Simulation summary

[GGA-PBEsol] NaIBr3 (P-1): cell length a = 6.116 angstrom, cell length b = 7.440 angstrom, unit cell dimension c = 8.560 angstrom, D_calc = 3.764 g cm⁻³, ⟨dNN⟩ = 2.701 angstrom, shortest interatomic distance = 2.472 angstrom
[HISS] Mg6Pd5Sn (Immm), (001) surface, 13.3 Å film: vacuum work function = 4.0 eV